LAK on r2SCAN geometries gives an O atom (bonded to 1 In, 2 Ga and 1 Zn; 3.53 Å from the defect) at an O vacancy holding one H (charge -1; as H on metal; the missing O was bonded to 3 In and 1 Ga; nearest metals In at 1.6 Å, In at 1.8 Å, In at 2.2 Å, Zn at 3.5 Å and Ga at 3.6 Å) in InGaZnO₄ (amorphous) (remark: such values missed their lab check; a learned potential made the glass; metals trap two of the electrons, and in HSE06 such forms are almost never as stable as charge +1) a quadrupole coupling C_Q of ¹⁷O of -2.35 MHz.